DFT results

1. tetragonal Bi₅AuCa₈ in #82, neutral Ca vacancy (V_Ca) (site 1 of 2), 28-atom cell, from the pure elements: MACE-MPA-0 (machine-learned potential) defect formation enthalpy ΔHf 2.2 eV
2. rhombohedral ZrLa₂SrO₆ in #146, neutral Sr on the La site (Sr_La) (site 1 of 2), 70-atom cell, from the pure elements: r2SCAN defect formation enthalpy ΔHf 4.1 eV
3. tetragonal GaNiFe₂ in #123, neutral Fe on the Ga site (Fe_Ga), 32-atom cell, from the pure elements: GAM (remark: doubtful: it includes the strain energy of another functional's geometry) defect formation enthalpy ΔHf 1.1 eV
4. tetragonal GaZnRh₄Sc₂ in #123, neutral Ga vacancy (V_Ga), 32-atom cell, from the pure elements: BEEF-vdW (remark: doubtful: it includes the strain energy of another functional's geometry) defect formation enthalpy ΔHf 3.6 eV